DFT results

gas-phase dissociative electron attachment e⁻ + nPrOH → C2H5 + CH2OH⁻, parent molecule: 1-propanol | B2GP-PLYP-D3(BJ)//ωB97X-D3(BJ) (remark: not checked against measurements) | minimum energy thermochemically required for the reaction at 0 K: 3.84 eV
the gas-phase dissociative ionization e⁻ + AgCl(PMe3) → Ag(PMe3)⁺ + Cl + 2 e⁻ | ωB97M-V//ωB97X-D3(BJ) (remark: not checked against measurements) | minimum energy thermochemically required for the reaction at 0 K: 9.61 eV
the gas-phase dissociative ionization e⁻ + GaOF → GaO + F⁺ + 2 e⁻ | CCSD(T)//ωB97X-D3(BJ) (remark: not checked against measurements) | minimum energy thermochemically required for the reaction at 0 K: 22.07 eV
TaHCl2 + H⁻ channel of DEA to gaseous TaH2Cl2 | B2GP-PLYP-D3(BJ)//ωB97X-D3(BJ) (remark: not checked against measurements) | minimum energy thermochemically required for the reaction at 0 K: 2.43 eV
gas-phase dissociative attachment (e + MoF5(NH2) → NH2 + MoF5⁻) | PBE0-D3(BJ)//ωB97X-D3(BJ) (remark: not checked against measurements) | minimum energy thermochemically required for the reaction at 0 K: -1.05 eV
gas-phase DEA pathway from AlCl3(OH2) to Cl plus an AlCl2(OH2)⁻ ion consisting of weakly bound subunits | PBE0-D3(BJ)//ωB97X-D3(BJ) (remark: not checked against measurements) | minimum energy thermochemically required for the reaction at 0 K: 3.24 eV
gas-phase dissociative electron attachment e⁻ + Ga(MeCp)Me2 → GaMe2 + MeCp⁻ | B2GP-PLYP-D3(BJ)//ωB97X-D3(BJ) (remark: not checked against measurements) | minimum energy thermochemically required for the reaction at 0 K: 1.35 eV
gas-phase dissociative ionization e⁻ + SnHMe → SnMe + H⁺ + 2 e⁻ | CCSD(T)//ωB97X-D3(BJ) (remark: not checked against measurements) | minimum energy thermochemically required for the reaction at 0 K: 16.20 eV